Computed values

Formula & System & Theory & Remark & Result \\
\hline
gaseous BMe2(CH2tBu) & name: dimethyl(neopentyl)borane & G0W0@ωB97X-D3(BJ)//ωB97X-D3(BJ) & - & binding energy of occupied level 1, counted from the highest, with levels of like energy grouped 10.4 eV; binding energy of occupied level 2, counted from the highest, with levels of like energy grouped 10.8 eV; binding energy of occupied level 3, counted from the highest, with levels of like energy grouped 11.6 eV; binding energy of occupied level 4, counted from the highest, with levels of like energy grouped 12.2 eV; binding energy of occupied level 5, counted from the highest, with levels of like energy grouped 12.9 eV; binding energy of occupied level 6, counted from the highest, with levels of like energy grouped 13.5 eV \\
ligand-exchange pathway from Ti(CH3)2I2 + Al(CH3)3 to Ti(CH3)3I + Al(CH3)2I in the gas phase & - & ωB97X-D3(BJ) & - & transition-state entropy at 298 K and 1 bar relative to the separated reactants, singlet path -194.9 J/(mol K); zero-point term in the enthalpy of activation for the singlet pathway, referenced to separated reactants 8.1 kJ mol⁻¹ \\
adsorbate-free Cu (111) facet & C atom (in CH3; bonded to 3 H, and to 3 Cu of the surface) of reacted CdMe2 (split into CH3Cd (on Cu) and CH3 (on Cu)), coverage 1.14 per nm² & r2SCAN ΔSCF on r2SCAN+rVV10 geometries & its lab check passed, but had no case like this; other products may be lower & binding energy of the C 1s photoemission line (zero at the Fermi level, calibrated using one measured line) 283.59 eV \\
α-CaF2 & Au interstitial & r2SCAN with HSE06 band edges & a lower state may be missing; the guest may have taken a host atom's site; a further charge may be stable & lowest charge state that is stable -1 e \\
wurtzite ZnO(0001) thin-film capacitor with its top and bottom W(110) electrodes shorted together & 8 cation planes thick, bcc W strained to fit the film, single domain, planes counted from the interface that the polarization points away from & r2SCAN+rVV10 & not checked against measurements; an interface reacted & mean Bader charge per cation in cation plane 1 0.85 e; mean Bader charge per cation in cation plane 2 1.25 e; mean Bader charge per cation in cation plane 3 1.26 e; mean Bader charge per cation in cation plane 4 1.26 e; mean Bader charge per cation in cation plane 5 1.26 e; mean Bader charge per cation in cation plane 6 1.26 e \\
the reaction HCOOH* → CHOH* + O* on Ir(211) precovered with 12.8 F per nm² & 1.09 nm² cell & optB88-vdW//rev-vdW-DF2 & the same calculation in rev-vdW-DF2 missed its lab check on clean surfaces' barriers; the layer rearranges into a higher form than its reference, and a lower one may exist; the barrier may be too low, as DFT didn't follow the whole path & activation barrier relative to the adsorbed reactant 2.44 eV; reverse Ea relative to isolated adsorbed products 1.84 eV; TS energy vs. gas-phase reactant 1.26 eV; ΔETS relative to the clean surface (gas-phase reference for both) 1.73 eV \\
calcium- and zirconium-codoped wurtzite GaN, with 16.7% and 16.7% of cation sites occupied, respectively & (0001) film at -2% biaxial strain, one quasi-random Ga32Ca8Zr8N48 cell, single domain & r2SCAN & the same calculation in r2SCAN+rVV10 missed its lab check & d33,eff of a clamped film along the film normal 3.27 pm/V \\
combined attack of HF and H3O⁺ on a Ge(OGeH3)(OH)2-OGeH3 cluster representing GeO2 with Ge–O bond rupture in aqueous medium & 3 further explicit waters, etchant at 1 mol/L, its parts already together, associative path & PBE0-D3(BJ)/SMD//B3LYP-D4 & this method missed its lab check & Gibbs free energy of activation ΔG‡ at 25 °C for the greatest climb from the reactants or any previously reached minimum 33.7 kJ mol⁻¹; decadic logarithm of the Eyring–Polanyi rate per bond in s⁻¹ at 25 °C with the pre-formed etchant complex at 1 mol dm⁻³ 6.9 \\